Computed values

r²SCAN gives LiScOS in P21/c an EFG tensor eigenvalue V$_{zz}$ for Li of 0.22 ×10²¹ V/m², an EFG asymmetry parameter η at the Li site of 0.95, a magnitude of C$_{Q}$(Li) of 0.212 MHz, a highest nuclear quadrupole resonance frequency of lithium of 0.121 MHz, an EFG tensor eigenvalue V$_{zz}$ for Sc of -5.04 ×10²¹ V/m² and an EFG asymmetry parameter η at the Sc site of 0.75. r²SCAN gives VRh in Cmmm an EFG tensor eigenvalue V$_{zz}$ for Rh of 2.97 ×10²¹ V/m² and an EFG asymmetry parameter η at the Rh site of 0.14. r²SCAN+rVV10 predicts that KPuS$_{2}$ in R$\bar{3}$m, rhombohedral has an EFG tensor eigenvalue V$_{zz}$ for K of -1.48 ×10²¹ V/m², an EFG asymmetry parameter η at the K site of 0.02, a magnitude of C$_{Q}$(K) of 2.16 MHz, a highest nuclear quadrupole resonance frequency of potassium of 1.08 MHz, an EFG tensor eigenvalue V$_{zz}$ for S of -0.72 ×10²¹ V/m² and an EFG asymmetry parameter η at the S site of 0.44. r²SCAN gives Th$_{2}$B$_{2}$C$_{3}$ in Pnnm, orthorhombic an EFG tensor eigenvalue V$_{zz}$ for Th of -12.6 ×10²¹ V/m², an EFG asymmetry parameter η at the Th site of 0.05, a magnitude of C$_{Q}$(Th) of 949 MHz, a highest nuclear quadrupole resonance frequency of thorium of 285 MHz, an EFG tensor eigenvalue V$_{zz}$ for B of 1.71 ×10²¹ V/m² and an EFG asymmetry parameter η at the B site of 0.97.